Simulation summary

* pristine Ta(110), surface Ta atom (bonded to 10 Ta, and to N and 2 F of the adsorbate; 0.2 Å above the adsorbate-free surface's top heavy atom) beside reacted NF3 (split into N (on Ta) and 3 × F (on Ta)), surface concentration Γ = 0.81 nm⁻²: PBEsol ΔSCF on r2SCAN+rVV10 geometries (remark: its lab check passed, but had no case like this; other products may be lower) E$_{B}$(Ta 4f7/2) (E$_{F}$ = 0, calibrated to one experimental line) 22.67 eV, Ta 4f7/2 CLS relative to the substrate component 1.10 eV
* bare θ-TaN(0001), ending in Ta, surface Ta atom (bonded to H and 3 N, and to O of the adsorbate; level with the adsorbate-free surface's top heavy atom; one of 2 alike) beside reacted MeOH (split into CH3O (on Ta) and H (on Ta)), surface concentration Γ = 1.12 nm⁻²: PBEsol ΔSCF on r2SCAN+rVV10 geometries (remark: its lab check passed, but had no case like this; the surface is metastable, as it has a lower form; its calibration, in a metal, may not carry over; other products may be lower) E$_{B}$(Ta 4f7/2) (E$_{F}$ = 0, calibrated to one experimental line) 22.99 eV